First-principles data

formula, space group, theory, result
triclinic CaGe2O5, -, HSE06 hybrid DFT, calculated least direct gap 4.59 eV; calculated band gap with spin-orbit coupling 4.56 eV
Ca10 F2 O24 P5 V1, Pm, r2SCAN meta-GGA, density 3.22 g/cm³; energy above competing phases 2 meV/atom; cohesive energy 5.92 eV/atom